DFT (PBEsol) run on Ti2AlC MAX phase, +3% (0001) biaxial strain, out-of-plane dimension fixed finished: average distance from each atom to its closest neighbor = 2.323 Å, distance from aluminum to the closest atom in its first coordination shell = 2.917 Å, first-shell Al bond distance (max.) = 3.129 Å